- the reaction Ir(EtCp)(cod)* → Ir(cyclo[CCH2CH2CHCHCH2CH2CH])(EtCp)* + H* on Ir(111) precovered with 3.7 CO per nm², 1.61 nm² cell, cod: 1,5-cyclooctadiene: r2SCAN+rVV10//rev-vdW-DF2 (remark: the same calculation in rev-vdW-DF2 missed its lab check on clean surfaces' barriers) intrinsic activation energy of the surface step, from the adsorbed reactant 0.49 eV